First-principles data

rVV10 gives YPbSbI₂ (P6̄m2) a lowest zone-centre optic mode frequency (negative when imaginary) of -78.31 cm⁻¹.